Computed values

Q: What does DFT (PBEsol) give for a (001) slab of pyrite-type RuO₂ (film thickness 7.2 Å)?
A: The surface energy per unit area is 1.77 J/m².

Q: What does WC give for a (001) slab of TiAl₄ (space group C2/m, No. 12) (film thickness 10.2 Å) (remark: doubtful: it includes the strain energy of another functional's geometry)?
A: The surface energy per unit area is 1.37 J/m².

In the lab, Cu (fcc, Fm-3m) shows a mean surface energy of 1.75 J/m².
Task: estimate the EAM (force field) result for a (0001) slab of dhcp Cu (film thickness 4.1 Å).
Answer: surface energy per unit area 1.18 J/m²

Q: What does r2SCAN meta-GGA give for a (11-20) slab of NiCu₃ (space group R-3m, No. 166) (film thickness 7.4 Å) (remark: doubtful: it includes the strain energy of another functional's geometry)?
A: The surface energy per unit area is 2.10 J/m².

Task: estimate the PET-OMat-S (machine-learned potential) result for a (100) slab of rutile VO₂ (space group P4₂/mnm, No. 136) (film thickness 11.3 Å).
Answer: surface energy per unit area 1.03 J/m²

Task: estimate the PET-OMAD-S (machine-learned potential) result for a (0001) slab of Mg₃Au (space group P6₃/mmc, No. 194) (film thickness 12.9 Å).
Answer: surface energy per unit area 0.88 J/m²

Task: estimate the DFT (PBEsol) result for a (110) slab of B2 LiHg (film thickness 9.2 Å).
Answer: surface energy per unit area 0.63 J/m²

Q: What does DFT-LDA give for a (11-20) slab of AlCu (space group P-6m2, No. 187) (film thickness 6.9 Å) (remark: doubtful: it includes the strain energy of another functional's geometry)?
A: The surface energy per unit area is 1.29 J/m².

Q: What does MACE-MPA-0 (machine-learned potential) give for a (001) slab of AgCu (space group C2/m, No. 12) (film thickness 8.6 Å)?
A: The surface energy per unit area is 0.89 J/m².

When GaAs (F-43m) is measured, the surface energy is 0.73 J/m² (single crystal, (110) face, indentation bend fracture).
Q: What does PET-OMat-S (machine-learned potential) give for the (11-20) surface of GaAs (space group P63/mmc) (3.8 Å film)?
A: The surface energy per unit area is 0.14 J/m².

Q: What does DFT (PBEsol) give for a (100) slab of KAuS (space group Cmcm, No. 63) (film thickness 15.7 Å)?
A: The surface energy per unit area is 0.21 J/m².

Q: What does revPBE give for a (10-10) slab of HfTa₂C₃ (space group P-3m1, No. 164) (film thickness 8.3 Å) (remark: doubtful: it includes the strain energy of another functional's geometry)?
A: The surface energy per unit area is 3.68 J/m².

Q: What does DFT (PBE) give for a (001) slab of NiSi (space group Pmmn, No. 59) (film thickness 4.7 Å) (remark: doubtful: it includes the strain energy of another functional's geometry)?
A: The surface energy per unit area is 1.65 J/m².

Task: estimate the PET-OMat-S (machine-learned potential) result for a (110) slab of CoNi₃B₂ (space group Fmm2, No. 42) (film thickness 7.2 Å).
Answer: surface energy per unit area 2.35 J/m²

Task: estimate the PET-OMAD-S (machine-learned potential) result for a (10-10) slab of WZ AlAs (film thickness 13.9 Å).
Answer: surface energy per unit area 0.70 J/m²

Task: estimate the MACE-MPA-0+D3(BJ) (machine-learned potential) result for a (10-11) slab of Sc₂O₃ (space group R-3c, No. 167) (film thickness 8.9 Å).
Answer: surface energy per unit area 2.08 J/m²